Task: estimate the GGA-PBE result for Zn4CdMg3O8 [Pm] (+3% shear strain between [001] and [010]).
Answer: mean electron effective mass 0.22 electron masses

Q: What does r²SCAN give for yttrium orthoniobate [P-4m2] (remark: doubtful)?
A: The mean electron effective mass is 0.69 electron masses.

Task: estimate the WC result for AlGaN2 [P3m1].
Answer: mean electron effective mass 0.22 electron masses

Task: estimate the GGA-PBE result for Pb8SeTe7 [C2/m] (+0.8% uniaxial strain along [010]).
Answer: mean electron effective mass 0.14 electron masses

Q: What does GGA-PBEsol give for GeSi2 [Cm] (+1.6% uniaxial strain along [010], other dimensions held) (remark: doubtful: the gap is so narrow that the bands may be inverted)?
A: The mean electron effective mass is 0.24 electron masses.

Task: estimate the r²SCAN result for SiGe3O8 [C2] (+2% uniaxial strain along [010], other dimensions held).
Answer: mean electron effective mass 0.50 electron masses

Task: estimate the GGA-PBEsol result for B2AlN3 [Imm2].
Answer: mean electron effective mass 0.40 electron masses

Q: What does GGA-PBEsol give for Sr2ZrPbO6 [Fm-3m] (on the lattice of Ba2ZrPbO6)?
A: The mean electron effective mass is 0.38 electron masses.